Computed values

When a surface Mo atom (bonded to 10 Mo, and to N and C of the adsorbate; 0.1 Å above the adsorbate-free surface's top heavy atom) beside the adsorbed product of the step NMe2* → MeN=CH2* + H* (earlier: NMe2 is adsorbed alone) on pristine Mo(110) (θ = 0.89 nm⁻²) is calculated with r2SCAN+rVV10 (remark: the product may have lower forms), the d$_{min}$(Mo–Mo) is 2.66 Å, the longest Mo–Mo bond length is 3.20 Å, the length of the Mo-N bond to the adsorbed species is 2.10 Å and the length of the Mo-C bond to the adsorbed species is 2.47 Å.